DFT results

According to GGA-PBEsol, germanium-site sulfur (site 1 of 5) in ordered Si0.5Ge0.5 (Imm2) (doped with 10% sulfur) has an a-axis length of 3.890 Å, a b lattice parameter of 3.872 Å, a c of 28.77 Å, a mean distance between the dopant and its 4 nearest neighbours of 2.838 Å and a per-atom volume change ΔV/V0 of 1.929 %. According to r²SCAN, the (110) surface of zinc-blende AlAs (F-43m) (8.0 Å film) has an average nearest-neighbor distance of 2.429 Å, a z_max − z_min of the slab's atomic positions of 6.476 Å and a shortest interatomic contact of 2.419 Å. At the GGA-PBEsol level, ScBN2 (Pmn21) (remark: doubtful) shows a ⟨ε∞⟩ of 7.992. At the r²SCAN level, indium-site silicon in Sc2InN3 (P-3m1) (biaxially strained by +3% in the (0001) plane ({111} in cubic notation), substituted fraction 1/4) shows an energy of substitution of 0.79 eV. At the GGA-PBEsol level, Na4Mg2SeS3 (Fmm2) shows an average distance between S and its 6 nearest neighbours of 2.678 Å. According to SevenNet-0 (machine-learned potential), the (010) surface of In3PSb2 (Imm2) (20.1 Å film) has a surface energy of 0.28 J m-2. At the LDA level, Si substituting for B (site 1 of 4) in AlBN2 (P3m1) (25% Si) (remark: doubtful) shows a net spin magnetic moment per cell of 0.388 μB and a largest atomic spin magnetic moment of 0.315 μB. At the SCAN level, Nb2CN (P-3m1) shows a density of electronic states g(E) within roughly 0.4 eV on either side of the Fermi level of 0.368 states/eV per atom. According to vdW-DF-C09, ordered Hf0.5Zr0.5O2 (I4_1/a) (remark: doubtful: it includes the strain energy of another functional's geometry) has a formation energy of -3.75 eV atom⁻¹. According to GGA-PBEsol, the (10-10) hexagonal NiTe surface (3.4 Å thick film) has an average nearest-neighbor distance of 2.550 Å, a z_max − z_min of the slab's atomic positions of 1.902 Å and a shortest interatomic contact of 2.550 Å. According to GGA-PBEsol, a neutral Ge vacancy in Heusler FeCo2Ge (Fm-3m) (32-atom cell) has a net spin magnetic moment per cell of 42.99 μB and a largest atomic spin magnetic moment of 2.821 μB. At the GGA-PBE level, the (1 0 0) ordered W0.5Mo0.5 surface (Cmmm) (11.0 Å thick film) (remark: doubtful: it includes the strain energy of another functional's geometry) shows a surface energy of 3.63 J m-2. According to HSE06@PBE, CdSnI4 (C2/m) has a theoretical band gap of 2.24 eV. According to GGA-PBEsol, the (0 0 1) pyrite-type SiP2 surface (Pa-3) (5.7 Å thick film) has an average nearest-neighbor distance of 2.234 Å, a z_max − z_min of the slab's atomic positions of 4.447 Å and a shortest interatomic contact of 2.201 Å. At the HSE06@PBE level, the (0 1 0) NaLiAl2O4 surface (C2/m) (4.3 Å thick film) shows an IP of 6.26 eV. At the r²SCAN level, the neutral nitrogen self-interstitial in ordered Zr0.2Ti0.8N (R-3m) (supercell of 40 atoms) shows a largest displacement of a host atom of 0.651 Å. According to GGA-PBEsol, CoAg3 (Pm-3m) (remark: not the ground state) has an atomic volume of 15.2 A^3/atom. According to rev-vdW-DF2, a 2D sheet of GeBi2Te4 (R-3m) (layer count 2) has an average nearest-neighbor distance of 3.043 Å, a height difference Δz between the highest and lowest atoms of 24.97 Å and an average interlayer spacing of 13.92 Å. According to HSE06@PBE, the (0 1 0) GaAlNP surface (Cm) (7.0 Å thick film) has an E_vac − E_CBM of 3.53 eV. According to optB88-vdW, the (11-20) SrLa surface (P-6m2) (11.6 Å thick film) (remark: doubtful: it includes the strain energy of another functional's geometry) has a surface energy of 0.85 J m-2. At the GGA-PBEsol level, the (100) surface of AgCu2Sn (Pmmn) (8.8 Å film) shows an average nearest-neighbor distance of 2.617 Å, a z_max − z_min of the slab's atomic positions of 6.966 Å and a shortest interatomic contact of 2.516 Å. At the GGA-PBEsol level, oxygen-site nitrogen (next to 2 Nb) in Ba2FeNbO6 (P4/mmm) (doped with 16.7% nitrogen) shows a density of electronic states g(E) within roughly 0.4 eV on either side of the Fermi level of 0.309 states/eV per atom, a spin polarization P close to the Fermi level of -23.33 %, a net spin magnetic moment per cell of 3.427 μB and a largest atomic spin magnetic moment of 2.831 μB. According to r²SCAN, Mg substituting for Sb in ScGeSbTe4 (R3m) (1 in 4) (remark: doubtful: it includes the strain energy of another functional's geometry) has an energy of substitution of -2.19 eV. According to GGA-PBE, a neutral vacancy on the silicon sublattice (site 5 of 5) in CSi9 (I-4m2) (supercell of 50 atoms) has a density of electronic states g(E) within roughly 0.4 eV on either side of the Fermi level of 0.061 states/eV per atom. According to GGA-PBE, the (11-20) GaInAsSb surface (P3m1) (6.6 Å thick film) has an IP of 5.02 eV. According to GGA-PBE, the (1 1 0) fcc Cu surface (3.9 Å thick film) has a density of electronic states g(E) within roughly 0.2 eV on either side of the Fermi level of 0.336 states/eV per atom. At the GGA-PBE level, a neutral aluminum-on-yttrium antisite defect (site 1 of 2) in YAlO3 (R3) (40-atom supercell, elemental reference states) shows a formation energy E_f of 3.15 eV. According to MACE-MPA-0 (machine-learned potential), Cs4TeSe5 (Cm) has a formation energy of -0.86 eV atom⁻¹. At the HSE03 level, tin-site niobium (next to 6 Se) in ordered SnS0.5Se1.5 (P-3m1) (doped with 25% niobium) shows a theoretical ε(lowest unoccupied) − ε(highest occupied) of 0.000 eV. At the GGA-PBE level, the (110) surface of Nb2SiC (P4/mmm) (7.3 Å film) shows a workfunction of 4.33 eV. At the LDA level, a neutral vacancy on the tantalum sublattice in ZrTaB4 (P6/mmm) (24-atom supercell, elemental reference states) (remark: doubtful: it includes the strain energy of another functional's geometry) shows a formation energy E_f of 2.98 eV. According to MACE-MPA-0 (machine-learned potential), Al4PAs3 (I-42m) has a Voigt–Reuss–Hill shear modulus of 38.51 GPa, an E_VRH of 100.9 GPa, an elastic stiffness c11 of 121.7 GPa, an elastic stiffness c12 of 71.68 GPa, an elastic stiffness c13 of 72.21 GPa and an elastic stiffness c33 of 121.8 GPa.